At the DFT-PBEsol level, the monoclinic digallium trisulfide(010) surface (9.6 Å film) shows an EA of 4.31 eV.

According to PBE+rVV10L, Li2AuGa (space group F-43m) (remark: doubtful: it includes the strain energy of another functional's geometry) has a formation energy of -0.50 eV/atom.

According to PBEsol+D3(BJ), the phenacite-type trigermanium tetranitride(0001) surface (7.8 Å film) has an EA of 5.15 eV.

According to DFT-PBEsol, ordered Si0.75Ge0.25O2 (space group P1) (remark: doubtful) has a unit-cell parameter b of 7.088 Å, a unit cell dimension c of 7.220 Å and an average distance from Ge to its 4 nearest neighbors of 1.747 Å.